First-principles data

compound  symmetry  theory  mean atomic volume [Å3/atom]
CaMn3Au2  P6/mmm  r²SCAN  19.6
monoclinic Mg3NiFe2Sc2Mo4O16  P2/m, monoclinic  r2SCAN+U  11.6